[HSE06@PBE] 2H-tungsten(IV) selenide (P63/mmc, #194), +1.6% biaxial strain parallel to (0001): theoretical band gap = 1.25 eV [experimental value: unstrained WSe2 (layer-type, P63/mmc): band gap 1.2 eV]